According to r²SCAN+U, calcite-type FeBO3 (element: Li) has a mean binding energy of lithium atoms in the host's interstices of 2.47 eV, an average Li intercalation voltage of 2.47 V, a volume expansion upon Li insertion of 29.7 % and an energy above competing phases after full Li insertion of -1 meV atom⁻¹.